Q: What does r2SCAN give for NaAg16Hg6TcSi8O32 (#5)?
A: The density is 6.92 g/cm^3, the decomposition energy (negative if stable) is 134 meV/atom and the energy of cohesion is 4.17 eV/atom.

Task: estimate the r2SCAN result for Pb3Ir3O11 (#201).
Answer: density 10.58 g/cm^3, decomposition energy (negative if stable) 75 meV/atom, energy of cohesion 4.59 eV/atom and density of states at the Fermi level 0.44 per eV per atom

Q: What does r2SCAN+rVV10 give for CsMnO4 (#62)?
A: The density is 3.84 g/cm^3, the decomposition energy (negative if stable) is 12 meV/atom and the energy of cohesion is 4.24 eV/atom.
In experiments on CsMnO4 (Pnma), the density is 3.597 g/cm³ (orthorhombic).

Task: estimate the r2SCAN result for SrGd7Sc8HO15 (#8).
Answer: density 5.28 g/cm^3, decomposition energy (negative if stable) 128 meV/atom and energy of cohesion 6.24 eV/atom

Q: What does r2SCAN give for Ba4Mo3O12(AsO4) (#5)?
A: The density is 4.86 g/cm^3, the decomposition energy (negative if stable) is 57 meV/atom and the energy of cohesion is 5.59 eV/atom.

Q: What does r2SCAN give for FeSn22SbO48 (#35)?
A: The density is 6.83 g/cm^3, the decomposition energy (negative if stable) is 5 meV/atom and the energy of cohesion is 4.83 eV/atom.

Q: What does HSE06 give for Hg35CdO35(O3) (#1)?
A: The density is 9.54 g/cm^3.

Task: estimate the r2SCAN+rVV10 result for Ag (P-3m1).
Answer: density 9.75 g/cm^3, decomposition energy (negative if stable) 94 meV/atom, energy of cohesion 3.08 eV/atom and density of states at the Fermi level 0.25 per eV per atom
In experiments on Ag (Fm-3m), the density is 10490 kg/m³ (>99% pure) and the cohesive energy is 284.9 kJ/mol (heat of sublimation).